First-principles data

- amorphous InGaZnO4 with a low mass density of 5.24 g cm⁻³, O atom (neighbours Ga at 1.84 Å (which has 3 O), Ga at 1.85 Å (4 O), Zn at 2.13 Å (4 O); 3.32 Å from the defect) at an O vacancy (charge +1; the missing O was bonded to 2 Ga and 1 Zn; nearest metals Ga at 1.8 Å, Zn at 2.1 Å, Ga at 2.7 Å, Zn at 3.1 Å and Zn at 3.6 Å): DFT (r2SCAN) (remark: not checked against measurements; a learned potential made the glass; this form is never the stable one in HSE06) A_iso(¹⁷O) -43.3 MHz, ¹⁷O hyperfine tensor eigenvalue closest to zero -32.8 MHz, principal ¹⁷O hyperfine coupling constant of intermediate magnitude -33.2 MHz, ¹⁷O hyperfine tensor eigenvalue of greatest magnitude -63.9 MHz